Q: What does r2SCAN+rVV10 give for a neutral nitrogen interstitial defect in Ag2Cu7 (space group C2/m, #12) (27-atom cell, Ag-rich)?
A: The defect formation energy is 1.54 eV.

Task: estimate the HSE06 result for In2AlPSb2 (space group Cm, #8).
Answer: computed widest gap near the Fermi level 0.781 eV and computed gap between filled and empty levels 0.781 eV

Q: What does HSE06 give for boron incorporated on the nitrogen sublattice (site 2 of 2) in 413 MAX phase Ti4AlN3 (16.7% B)?
A: The computed gap between filled and empty levels is 0.000 eV.

Q: What does AM05 give for a neutral vanadium-on-palladium antisite defect in V2Pd (space group Fd-3m, #227) (24-atom cell, V-rich) (remark: doubtful: it includes the strain energy of another functional's geometry)?
A: The defect formation energy is 0.35 eV.